Hf3Zr in Pmm2 | WC | DOS near E_F (about ±0.4 eV): 0.933 states/eV per atom
tetragonal HfTi2CN2 in I4/mmm, neutral Hf-on-Ti antisite (Hf_{Ti}), 30-atom cell | SCAN | DOS near E_F (about ±0.4 eV): 0.334 states/eV per atom
monoclinic ZrHfAl4C5 in Cm, Cl dopant on a C site (Cl_{C}) (site 5 of 5), 1 in 15 | LDA | DOS near E_F (about ±0.4 eV): 0.113 states/eV per atom
orthorhombic ZrHf2C3 in Immm | GGA-PBEsol | DOS near E_F (about ±0.4 eV): 0.155 states/eV per atom | direction-averaged Drude plasma frequency: 3.371 eV | directionally averaged resistivity–mean free path product: 28.81 10⁻¹⁶ Ω m² | mixing energy relative to ZrC and HfC in the Fm-3m structure: 3.259 meV/atom
Ti5NiBPbSi in Pm | GGA-PBE | DOS near E_F (about ±0.4 eV): 0.973 states/eV per atom
ordered HfS0.5SeTe0.5, 2D sheet | r²SCAN | DOS near E_F (about ±0.4 eV): 0.076 states/eV per atom
AlNbCo6 in P4/mmm, neutral Al-on-Nb antisite, 32-atom cell | LDA | DOS near E_F (about ±0.4 eV): 1.426 states/eV per atom | electron spin polarization in an energy window around E_F: -16.49 % | max. atomic spin moment m_s: 0.622 μB
orthorhombic Hf2CSi in Imm2, Sn dopant on a Si site (Sn_{Si}), 12.5% Sn | GGA-PBEsol | DOS near E_F (about ±0.4 eV): 0.618 states/eV per atom
rhombohedral NbScCS in R3m, B dopant on a C site (B_{C}), 25% B | LDA | DOS near E_F (about ±0.4 eV): 0.400 states/eV per atom
hexagonal In2Ca in P6_3/mmc, neutral Ca vacancy defect (Vac_{Ca}), 36-atom cell | PW91 | DOS near E_F (about ±0.4 eV): 0.213 states/eV per atom
tetragonal ordered SrPd2AsSb0.5P0.5 in P4mm, neutral Sr vacancy defect (Vac_{Sr}) (17-fold site), 30-atom cell | GGA-PBE | DOS near E_F (about ±0.4 eV): 0.506 states/eV per atom
α-SnO in P4/nmm, Sb substituting for Sn, 25% Sb | r²SCAN+rVV10 | DOS near E_F (about ±0.4 eV): 0.200 states/eV per atom